First-principles data

crystal  space group  functional  magnitude of the Eu spin magnetic moment with spin-orbit coupling [μB]  net spin magnetic moment including spin–orbit interaction [μB per formula unit]
EuHfO3Cl  C2/m  r²SCAN  5.91  5.98